DFT results

[harmonic transition-state theory on optB88-vdW//rev-vdW-DF2] reaction Mo((CH3)3CN)* → MoN* + CH3C(CH3)CH3* on Mo/N-terminated β-Mo2N(001) (remark: the same calculation in rev-vdW-DF2 missed its lab check on barriers; the program warned about an electronic state; the barrier may be too low, as DFT didn't follow the whole path): log10 of the forward rate constant in s⁻¹ (200 °C) = -2.7, log10 of the forward rate constant in s⁻¹ (300 °C) = 0.1, log10 of the forward rate constant in s⁻¹ (400 °C) = 2.1
[harmonic transition-state theory on r²SCAN+rVV10//rev-vdW-DF2] reaction H2* → 2 H* on Ru(0001) precovered with 1.3 chd per nm², 1.59 nm² cell, chd: 1,3-cyclohexadiene (remark: the same calculation in rev-vdW-DF2 missed its lab check on clean surfaces' barriers; the search may have missed a lower arrangement of the layer): log10 of the forward rate constant in s⁻¹ (200 °C) = 11.6, log10 of the forward rate constant in s⁻¹ (300 °C) = 11.8, log10 of the forward rate constant in s⁻¹ (400 °C) = 12.0, log10 of the backward rate constant in s⁻¹ (300 °C, per site at unit coverages) = 6.0, log10 of the reaction probability per collision from the gas (300 °C, if the layer doesn't block it) = 0.0
[harmonic transition-state theory on RPBE//rev-vdW-DF2] the reaction MoH2Cp2* → MoHCp2* + H* on Mo(110) precovered with 4.6 NH per nm², 1.75 nm² cell (remark: may be too fast, as any rise to the separated fragments isn't counted): log10 of the forward rate constant in s⁻¹ (200 °C) = 10.4, log10 of the forward rate constant in s⁻¹ (300 °C) = 10.9, log10 of the forward rate constant in s⁻¹ (400 °C) = 11.3, log10 of the reaction probability per collision from the gas (300 °C, if the layer doesn't block it) = 0.0
[harmonic transition-state theory on RPBE//rev-vdW-DF2] dissociation of adsorbed AlHCl into AlCl* and H* on Al-terminated θ-CuAl2(001): log10 of the forward rate constant in s⁻¹ (200 °C) = 6.7, log10 of the forward rate constant in s⁻¹ (300 °C) = 7.7, log10 of the forward rate constant in s⁻¹ (400 °C) = 8.5, log10 of the backward rate constant in s⁻¹ (300 °C, per site at unit coverages) = 11.2